PBEsol ΔSCF on r2SCAN+rVV10 geometries predicts that a Si atom (in Cl3Si; bonded to 3 Cl, and to Si of the surface) of the adsorbed product of the step Si-H* + SiCl4 → Si-SiCl3* + HCl on Si(100)-(2×1), with one H on each dimer atom (coverage 0.85 per nm²) (remark: its lab check passed, but had no case like this; the product may have lower forms) has a Si 2p3/2 binding energy (referenced to the vacuum level of the adsorbate-free surface, calibrated to one measured line) of 106.85 eV and a ΔBE(Si 2p3/2) vs. the substrate peak of 2.86 eV. HSE06 ΔSCF on r2SCAN+rVV10 geometries gives a surface Si atom (bonded to O and 2 C, and to F of the adsorbate; 1.5 Å below the adsorbate-free surface's top heavy atom) beside reacted XeF2 (split into Xe (with no bond to the surface), F (on Si) and CH3F (with CH3 from the slab, with no bond to the surface)) on α-cristobalite SiO2(101) with 2.4 OSiMe3 and 2.4 OH per nm² (coverage 0.61 per nm²) (remark: its lab check passed, but had no case like this; one of several forms of this termination; other products may be lower) a Si 2p3/2 binding energy (referenced to the vacuum level of the adsorbate-free surface, calibrated to one measured line) of 106.94 eV and a ΔBE(Si 2p3/2) vs. the substrate peak of -0.92 eV.